DFT results

[hybrid DFT (HSE06)] Hf4ZrC5 [I4/m], (110) surface, 5.2 Å film (remark: doubtful: it includes the strain energy of another functional's geometry): surface energy = 3.05 J/m2
[r2SCAN-L] NbZrO4 [No. 12]: calculated smallest direct gap = 0.458 eV
[DD-r2SCANH+SOC] In2Sc3YN6 [No. 156], phosphorus replacing nitrogen (site 1 of 6), 1-in-24 replacement: calculated widest gap near the Fermi level = 1.338 eV, calculated gap between filled and empty levels = 1.338 eV
[DFT (r2SCAN)] (11-20)-oriented BiMgO3 surface [No. 148], 8.4 Å thick film: electron affinity = 4.92 eV
[WC] La3NPBi [P21/m], (110) surface, 7.7 Å film: ionization potential = 3.15 eV
[HISS] HgFr2F2Cl2 [No. 139]: calculated band gap = 4.39 eV
[r2SCAN+D4] ordered ZnS0.375Se0.5Te0.125 [No. 6], neutral native selenium interstitial, 32 atoms per supercell, pure elements as reference: formation energy = 2.54 eV
[DFT (r2SCAN)] AgHg2GaS4 [I-42m]: formation energy = -0.41 eV/atom
[DFT (r2SCAN)] Ag2HgGeTe4 [I-42m], (100) surface, 12.7 Å film: surface energy = 0.35 J/m2
[DFT (r2SCAN)] Ga4CoBa [No. 51]: lattice constant a = 7.728 Å, lattice constant b = 4.020 Å, lattice constant c = 7.764 Å
[DFT (r2SCAN)] (101)-oriented Cu2LaP2 surface [No. 139], 11.0 Å thick film: work function = 4.85 eV
[DD-r2SCANH] Hf2SnGeO8 [C2/m], neutral Hf vacancy, 36-atom cell: calculated gap between filled and empty levels = 2.954 eV, net spin moment of the cell = 4 μB, largest spin moment on one atom = 0.768 μB
[BEEF-vdW] CrB-type TaB, hafnium replacing tantalum, 1-in-14 replacement (remark: doubtful: it includes the strain energy of another functional's geometry): substitution energy = 0.02 eV
[hybrid DFT (HSE06)] GeO, Al substituting for Ge in a sheet, 12.5% Al (remark: doubtful): ionization potential = 4.65 eV
[DFT-PBEsol] Al3Ag3Cu [No. 146]: volume = 15.3 Å³/atom
[rVV10] trigonal GeSb4Te7, copper replacing antimony (site 1 of 2), doped with 8.33% copper: calculated widest gap near the Fermi level = 0.340 eV, calculated gap between filled and empty levels = 0.000 eV [experiment: GeSb4Te7 (amorphous): optical gap 0.5 eV (film, optical transmission)]
[DFT-PBEsol] (100)-oriented PtV2Si2 surface [No. 127], 6.2 Å thick film: density of states within about 0.2 eV of the Fermi level = 0.833 states/eV per atom
[r2SCAN+rVV10+SOC] Ni4CoFeS8 [No. 119]: density of states within about 0.4 eV of the Fermi level = 0.493 states/eV per atom
[DFT (r2SCAN)] Co7CrTa4 [No. 8], near pair (remark: doubtful: it includes the strain energy of another functional's geometry): interaction energy of the pair (negative for attraction) = 0.149 eV
[hybrid DFT (HSE06)] (010)-oriented ZnAg2CaF8 surface [No. 12], 10.3 Å thick film: calculated band gap = 0.00 eV
[DFT-PBEsol] NbK2FrO4 [No. 121]: electron effective mass = 0.51 m_e
[hybrid DFT (HSE06)] MnK6Te4 [No. 186], neutral tellurium vacancy (8-fold site), 44 atoms per supercell, pure elements as reference (remark: doubtful: it includes the strain energy of another functional's geometry): formation energy = 4.11 eV
[r2SCAN+rVV10] (110)-oriented InNb8 surface [No. 139], 20.8 Å thick film: work function = 4.66 eV
[DFT-PBEsol] (11-20)-oriented Ni3PdGeSi surface [No. 156], 5.9 Å thick film: work function = 4.91 eV
[SCAN+rVV10] (100)-oriented arsenopyrite-type RhP2 surface [No. 14], 5.3 Å thick film (remark: doubtful: it includes the strain energy of another functional's geometry): surface energy = 1.46 J/m2
[hybrid DFT (HSE06)] LuY2Fr3S6 [No. 12]: density = 5.704 g/cm³, mean distance to the nearest neighbour = 2.943 Å, lattice constant a = 7.071 Å, lattice constant b = 12.25 Å, lattice constant c = 8.498 Å, β of the conventional cell = 106.1 °
[hybrid DFT (HSE06)] ordered Cd0.5Hg0.5Se [No. 1]: calculated widest gap near the Fermi level = 0.615 eV, calculated gap between filled and empty levels = 0.615 eV
[DFT (r2SCAN)] NiCo5Se8 [No. 119], neutral cobalt vacancy (4-fold site), simulation box of 28 atoms: density of states within about 0.4 eV of the Fermi level = 0.588 states/eV per atom
[DFT (LDA)] AuV5 [No. 65]: density of states within about 0.4 eV of the Fermi level = 1.053 states/eV per atom
[r2SCAN+D3(BJ)] MoWNbS6 [No. 156], neutral sulfur on the tungsten site, simulation box of 36 atoms: density of states within about 0.4 eV of the Fermi level = 0.352 states/eV per atom
[hybrid DFT (HSE06)] (110)-oriented Ga2GeTe surface [No. 122], 16.8 Å thick film: calculated smallest direct gap = 1.240 eV
[DFT-PBEsol] ferroelectric TaLiO3, barium replacing tantalum, 1-in-8 replacement (remark: doubtful: two programs disagree under PBEsol): substitution energy = 9.70 eV